Calculated properties

At the DFT-HSE06 level, substitutional Ir on the Si site (Ir_Si) in beta-trisilicon tetranitride (charge -1, spin 1, about Cs symmetry, nucleus: Si with 4 N at 1.66 to 1.73 Å, 3.17 Å from the atom with the most spin) (remark: the ground state is unsure; the isotropic part lacks core polarization) shows an isotropic part of the ²⁹Si hyperfine tensor of -1.90 MHz and a b(²⁹Si) (A∥ = a + 2b) of 0.61 MHz.

According to r2SCAN on HSE06 geometries, F on C's site next to Si on C's site in 4H-SiC (space group P63mc) (4H polytype, charge 0, spin 1/2, on the quasi-cubic site of C and the quasi-cubic site of C, about C1 symmetry, nucleus: Si with 2 C at 1.88 to 1.91 Å and 2 Si at 2.21 to 2.45 Å, 3.21 Å from the atom with the most spin) (remark: the isotropic part lacks core polarization) has an isotropic part of the ²⁹Si hyperfine tensor of -65.6 MHz and a b(²⁹Si) (A∥ = a + 2b) of -4.33 MHz.

At the r2SCAN on HSE06 geometries level, substitutional Tc on the Si site (Tc_Si) in α-quartz silicon dioxide (charge 0, spin 1/2, about C2 symmetry, nucleus: Si with 4 O at 1.60 to 1.62 Å, 3.16 Å from the atom with the most spin, mean of 2 alike) (remark: the ground state is unsure; the isotropic part lacks core polarization) shows an isotropic part of the ²⁹Si hyperfine tensor of -1.30 MHz and a b(²⁹Si) (A∥ = a + 2b) of -0.75 MHz.

At the DFT-HSE06 level, substitutional Pt adjacent to substitutional S (Pt_Si–S_Si) in elemental silicon (charge +1, spin 1/2, about C1 symmetry, nucleus: Si with 4 Si at 2.35 to 2.37 Å, 3.86 Å from the atom with the most spin, mean of 2 alike) (remark: the isotropic part lacks core polarization) shows an isotropic part of the ²⁹Si hyperfine tensor of -36.3 MHz and a b(²⁹Si) (A∥ = a + 2b) of -4.73 MHz.